DFT results

| formula | space group | case | method | remark | energy of substitution [eV] |
|---|---|---|---|---|---|
| Se₃Zr | P2₁/m | Ge_Se (site 2 of 3), 1 out of 24 | DFT-r2SCAN | doubtful: it includes the strain energy of another functional's geometry | 1.46 |
| Pt₂RhSc | P4/mmm | Ta_Sc, 1 out of 8 | DFT-HSE06 | - | 0.33 |
| MgS₇TeZn₇ | P1 | Sb_Zn (site 3 of 7), 1 out of 14 | PET-OMAD-S (machine-learned potential) | - | 2.52 |
| SiTa₂ | I4/mcm | Sn_Si, 1 out of 8 | DFT-HSE06 | - | 3.14 |
| GeNbTa | Pnma | Si_Ge, 1 out of 8 | MACE-MPA-0 (machine-learned potential) | - | -0.54 |
| MnPd₉Sc₂ | P4/mmm | Hf_Sc, 1 out of 4 | DFT-PBEsol | - | -0.26 |
| orthorhombic perovskite InLaO₃ | - | Y_La, 1 out of 8 | PET-OMat-S (machine-learned potential) | - | 0.07 |
| AgCu₂Sc₄Zn | R3̄m | Pt_Cu, 1 out of 8 | DFT-HSE06 | - | -2.53 |
| alpha-BiClO₃Se | - | Al_Se, 1 out of 4 | r2SCAN+D3(BJ) | doubtful: it includes the strain energy of another functional's geometry | -2.42 |
| Cd₄Pt₂Sr | P4₂/mnm | Ir_Pt, 1 out of 8 | OFR2 | doubtful: it includes the strain energy of another functional's geometry | 1.34 |
| Fe₂MnNi₇Pd₂ | P4̄m2 | Co_Pd, 1 out of 8 | r2SCAN+rVV10 | doubtful: it includes the strain energy of another functional's geometry | 0.18 |
| SrNiGe3 | I4mm | Fe substituting for Ni, 1 in 5 | r2SCAN+rVV10 | - | 1.34 |